compound & space group & system & theory & remark & initial-state F 1s BE shift vs. pristine bulk (one atom, 1.4 Å from defect center) [eV] & initial-state F 1s BE shift vs. pristine bulk (one atom, 1.5 Å from defect center) [eV] & ΔE$_{B}$(F 1s) relative to the perfect crystal (initial state, mean of 4 atoms 3.0 Å from the defect centre) [eV] & ΔE$_{B}$(F 1s) relative to the perfect crystal (initial state, mean of 4 atoms 3.2 Å from the defect centre) [eV] & ΔE$_{B}$(F 1s) relative to the perfect crystal (initial state, mean of 2 atoms 4.0 Å from the defect centre) [eV] & initial-state Ca 2p BE shift vs. pristine bulk (one atom, 4.2 Å from defect center) [eV] \\
\hline
CaF$_{2}$ & Fm-3m & complex of an yttrium dopant on a calcium site and a vacant calcium site, in the q = -1 charge state & r2SCAN meta-GGA & such values missed their lab check, which had only other elements & -0.40 & -0.40 & 0.06 & -1.20 & 0.17 & -0.64 \\